| crystal | symmetry | theory | optical transmission window width above the lowest-energy plasmon [eV] | hyperbolic bandwidth [eV] | chroma | CIE L* | redness (a*) | b* (yellowness/blueness) |
|---|---|---|---|---|---|---|---|---|
| cubic NdO₄Sr₃ | Pm3̄m, #221 | r²SCAN | 2.71 | 0.00 | 66 | 45 | 38 | 55 |
| monoclinic In₂O₆SnTa₂ | C2/m, #12 | r2SCAN+rVV10 | 0.58 | 3.28 | 5 | 83 | -1 | 5 |
| rhombohedral CuSe₂Zn | R3m, #160 | r²SCAN | 0.46 | 0.00 | 26 | 34 | 23 | -12 |
| CaNd3Te4 | Pm-3m | r²SCAN | 0.00 | 0.00 | 27 | 36 | 17 | -20 |
| trigonal C₆F₂Rb₃ | P3̄m1, #164 | r²SCAN | 1.23 | 1.51 | 75 | 65 | 17 | 73 |
| SrY3Te4 | I4/mmm | r²SCAN | 0.00 | 0.00 | 32 | 37 | 29 | -13 |
| hexagonal B₄N₄Zn | P6̄m2, #187 | r2SCAN+rVV10 | 0.91 | 0.36 | 16 | 45 | -6 | -15 |
| monoclinic Ca₃O₈Sc₄ | C2/m, #12 | r²SCAN | 3.17 | 0.11 | 53 | 40 | 41 | 34 |